Calculated properties

Q: What does r²SCAN0 give for Al3In2As3Sb2 in #8 (remark: doubtful: it includes the strain energy of another functional's geometry)?
A: The energy of mixing from In5As3Sb2 and Al5As3Sb2 in the Cm structure is 10.94 meV/atom.